Simulation summary

HF₂⁻(aq) cleaving the Ge-Ge bond of Ge(OH)-Ge at a corner of a ten-atom germanium cluster capped with H modelling a (111) surface, microsolvated by 3 extra waters, 1 mol/L etchant, associative route | ωB97M-V/C-PCM//B3LYP-D4 (remark: this method missed its lab check) | Gibbs free energy of the reactant complex relative to the separated reactants at 25 °C 30.0 kJ mol⁻¹ | Gibbs free energy of the first transition state (Ge-F bond formation and H transfer) relative to the separated reactants at 25 °C 101.4 kJ mol⁻¹ | G(first intermediate, adduct) − G(separated reactants) at 25 °C 97.5 kJ mol⁻¹ | Gibbs energy of the 2nd intermediate with respect to the infinitely separated reactants at 25 °C (bond ruptured, new group attached to the centre) 98.9 kJ mol⁻¹ | ΔG(isolated reactants → IM3) at 25 °C (bond broken and new group on the center in IM3) 139.0 kJ mol⁻¹ | relative Gibbs energy of the post-reaction complex (25 °C, separated reactants as zero) 44.6 kJ mol⁻¹
Si(100)-(2×1), with one H on each dimer atom, reaction Si-H* + AlMe2Cl → Si-Me* + AlHMeCl (ligand's swap with surface hydrogen), 1.18 nm² cell | RPBE//r2SCAN+rVV10 (remark: not checked against measurements) | reactant adsorption energy (negative if bound) 0.20 eV | energy of the separated products relative to the separated reactants 0.15 eV | relative energy of the adsorbed product state before desorption (separated reactants = 0) 0.59 eV | E_des of the gas-phase product -0.43 eV
interstitial O near the interface of SiO2 on 4H-SiC(1-100), 4.7 Å into the amorphous SiO2 from interface 2, bonded to 1 O + 1 Si at charge 0, bonded to 2 Si at charge -2, Fermi level at the VBM of 4H-SiC, against O2 molecules | HISS (remark: one site in one model; not checked against measurements) | defect formation energy in charge state 0 1.48 eV | defect formation energy in charge state -1 3.15 eV | defect formation energy in charge state -2 4.88 eV
the reaction CH3CH(CH3)OH* → CH3C(CH3)OH* + H* on Ir(111) precovered with 1.9 (MeCp) per nm², 1.61 nm² cell | optB88-vdW//rev-vdW-DF2 (remark: the same calculation in rev-vdW-DF2 missed its lab check on clean surfaces' barriers) | intrinsic activation energy of the surface step, from the adsorbed reactant 0.79 eV
Cu (Fm3̄m, no. 225), triangular Cu island of 6 atoms on the (111) surface, non-reconstructed, single atomic layer continuing the substrate stacking, 6×6 surface unit cell, A-step terminated (square microfacets) | DFT-PBEsol | electron work function 4.60 eV
reaction Co(tmeda)Cl2* → Co(CH3N(CH2)CH2CH2N(CH3)CH3)Cl2* + H* on Si-terminated CoSi2(111), tmeda: tetramethylethylenediamine | optB88-vdW//rev-vdW-DF2 (remark: the same calculation in rev-vdW-DF2 missed its lab check; the barrier may be far too high, as the path may not begin at the reactant's lowest pose) | intrinsic activation energy of the surface step, from the adsorbed reactant 1.40 eV
gas-phase dissociative electron attachment e⁻ + TaEtCl3 → TaCl3⁻ + C2H5 | CCSD(T)//ωB97X-D3(BJ) (remark: not checked against measurements; a ground state's spin is unsure) | thermochemical reaction threshold ΔE(0 K) 1.35 eV
S-decorated O vacancy near the interface of amorphous HfO₂ on amorphous InGaZnO₄, z = 5.7 Å into amorphous HfO₂, with z = 0 at interface 1 | DFT-r2SCAN (remark: one site in one model; one charge is only metastable; the passivant doesn't stay bonded at the defect; includes a wider rearrangement of the stack; an unsure charge correction; the same calculation in HSE06 missed its lab check) | (+6/0) charge transition level above the VBM of amorphous InGaZnO₄ 2.06 eV
monoclinic ZrO₂ (P2₁/c, no. 14), Al_Zr–Ta_Zr, charge +1, spin 1/2, about C1 symmetry, nucleus: Zr with 7 O at 2.04 to 2.36 Å, 2.36 Å from the atom with the most spin | r2SCAN on HSE06 geometries (remark: a lower, rearranged state exists) | quadrupole interaction constant eQV_zz/h for zirconium-91 -36.3 MHz | site spin magnetisation (Voronoi-cell integration) -0.011 electrons
cyclo[C(CH₃)(SiCl₃)CHCHCHCH] adsorbed on Si-terminated ZrSi₂(021) (axes c < a < b) | rev-vdW-DF2 (remark: this method missed its lab check) | ΔE_ads (negative for stable adsorption) -1.12 eV | formation energy referenced to gas-phase CH₄, SiH₄, HCl and H₂ 2.91 eV
ZrB2 (P6/mmm), V migration by the vacancy mechanism, on Zr's site, paired with a vacancy of Zr | PBEsol on r2SCAN geometries (remark: not checked against measurements; may not be converged with the cell's size) | solute–vacancy binding energy (positive = attractive) 0.40 eV
a-SiO₂ (4.1 OH/nm²), band of the bend of OH bonded to Si (the 2nd highest in wavenumber of 3 such; one mode per cell) at the reacting site after the step O-H* + SiMe3(NC4H8) → O-SiMe2(NC4H8)* + CH4, simulation cell of 1.5 nm² | r2SCAN+rVV10 (remark: not checked against measurements; one small patch, and a learned potential made the glass; the product may have lower forms) | IR intensity per cell with the field normal to the surface 28 km/mol